Simulation summary

Br4 Cl2 In2 Nb1 (#12) by r2SCAN+rVV10 → first-neighbor distance r(Nb–Cl) 2.36 Å, first-neighbor distance r(Nb–Br) 2.60 Å, first-neighbor distance r(In–Br) 3.32 Å
strontium yttrium plutonium oxide Sr2YPuO6 (#14) by r2SCAN meta-GGA → first-neighbor distance r(Pu–O) 2.14 Å, first-neighbor distance r(Y–O) 2.25 Å, first-neighbor distance r(Sr–O) 2.50 Å
scandium sulfide Sc2S (#194) by r2SCAN meta-GGA → first-neighbor distance r(Sc–S) 2.63 Å
FrAuS2 (Cmcm) by r2SCAN+rVV10 → first-neighbor distance r(Au–S) 2.35 Å, first-neighbor distance r(Fr–S) 3.54 Å
Ca2Rh2Zn (Immm) by r2SCAN meta-GGA → first-neighbor distance r(Rh–Zn) 2.53 Å, first-neighbor distance r(Ca–Rh) 2.98 Å
Cl4 O2 Rb2 U1 (#12) by r2SCAN+rVV10 → first-neighbor distance r(U–O) 1.78 Å, first-neighbor distance r(U–Cl) 2.67 Å, first-neighbor distance r(Rb–O) 3.05 Å
Sc4NiIn3 (P4/mmm) by r2SCAN meta-GGA → first-neighbor distance r(Sc–Ni) 2.73 Å, first-neighbor distance r(Sc–In) 3.12 Å
NaInGeS3 (P21/m) by r2SCAN+rVV10 → first-neighbor distance r(Ge–S) 2.39 Å, first-neighbor distance r(In–S) 2.62 Å, first-neighbor distance r(Na–S) 2.82 Å
As1 Li7 N4 (#137) by r2SCAN meta-GGA → first-neighbor distance r(As–N) 1.83 Å, first-neighbor distance r(Li–N) 2.05 Å
Au1 Br2 Cl1 (#14) by r2SCAN+rVV10 → first-neighbor distance r(Au–Cl) 2.29 Å, first-neighbor distance r(Au–Br) 2.41 Å
Ba-Ni-Zn compound Ba4NiZn3 (#25) by r2SCAN meta-GGA → first-neighbor distance r(Ni–Zn) 2.45 Å, distance between nearest zinc atoms 2.62 Å, first-neighbor distance r(Ba–Ni) 3.07 Å, first-neighbor distance r(Ba–Zn) 3.30 Å
palladium aluminum phosphide Pd8AlP2 (#12) by r2SCAN meta-GGA → first-neighbor distance r(Pd–P) 2.34 Å, first-neighbor distance r(Pd–Al) 2.56 Å
francium palladium neptunium sulfide Fr2Pd3NpS6 (#69) by r2SCAN+rVV10 → first-neighbor distance r(Pd–S) 2.35 Å, first-neighbor distance r(Np–S) 2.71 Å, first-neighbor distance r(Fr–S) 3.43 Å
As2 Cl3 P1 Sr6 (#12) by r2SCAN+rVV10 → first-neighbor distance r(Sr–P) 2.99 Å, first-neighbor distance r(Sr–As) 3.04 Å, first-neighbor distance r(Sr–Cl) 3.20 Å
RuIrGe2 (Pmc21) by r2SCAN meta-GGA → first-neighbor distance r(Ru–Ge) 2.47 Å, first-neighbor distance r(Ir–Ge) 2.50 Å
Zr-Ni-Rh compound ZrNiRh2 (#123) by r2SCAN meta-GGA → first-neighbor distance r(Ni–Rh) 2.72 Å, first-neighbor distance r(Zr–Rh) 2.72 Å